1. M-YTaO4 in C2/c, substitutional iron on the tantalum site, 1 out of 4: r2SCAN meta-GGA lattice constant a 6.876 Å, lattice constant b 10.93 Å, lattice constant c 4.994 Å, mean distance from the doped site to its 4 nearest neighbours 1.777 Å, change in volume per atom -1.864 %